compound, system, theory, remark, "ΔE_seg for the preferred segregation site, vs an interstitial site in bulk Al₃Sc (<0 = bound) [eV]"
interstitial F at the Σ3 (112)[1-10] symmetric tilt grain boundary in L12 Al3Sc, area per solute atom of 1.64 nm², RPBE, not checked against measurements, -1.01